InP (space group F-43m) doped with 6.1×10²⁰ cm⁻³ Zr occupying 3.12% of the In sublattice, periodic array of neutral dopants, at the undoped r2SCAN+rVV10 lattice, site symmetry -42m, no spin-orbit coupling | TASK on r2SCAN geometries (remark: not checked against measurements; another form is close in energy, and other methods may prefer it) | VBM shift upon doping, with host-core alignment: -0.093 eV | valence-band-edge spectral weight after doping: 93 % | Zr share of the VB edge: 1.7 % | difference in valence band edge energy between spin channels (minority minus majority): 0.012 eV | change in CBM energy due to doping, with the host atom cores as reference: 0.050 eV | remaining spectral weight at the bottom of the conduction band: 94 %
a-InGaZnO4 (6.9 OH/nm²), band of the bend of OH bonded to In and Zn (the lower in wavenumber of 2 such; one mode per cell) at the reacting site after the step O-H* + O-AlMe2* → (O)2AlMe* + CH4 (earlier: AlMe3 monomer binds at O-H and loses Me as CH4), 1.2 nm² cell | rev-vdW-DF2 (remark: not checked against measurements; one small patch, and a learned potential made the glass; the product may have lower forms; less sure, as it couples to atoms that were held) | integrated IR absorption intensity per cell, polarised along the surface normal: 16 km/mol
a single Al adatom on monolayer WS2 under 3% of biaxial tension | r2SCAN+rVV10 (remark: the program warned about an electronic state; may depend on the cell and k-mesh) | shortest distance to an S atom at the transition state of the lowest-barrier hop: 2.57 Å | saddle-point height over the outermost atom of the clean surface, lowest-energy hopping path: 1.92 Å | Bader charge at the transition state for the most favourable hop: 0.93 e | magnitude of the Hirshfeld atomic spin population N↑ − N↓ of the adatom at the easiest hop's saddle point: 0.00 μB
α-alumina, V_Al–Ca_Al, in its lowest form at each charge | DD-r2SCAN (remark: not checked against measurements) | relaxation volume of the defect with charge -3, electron chemical potential at the VBM: 18.3 Å³ | V_rel (q = -3, EF = CBM): -5.9 Å³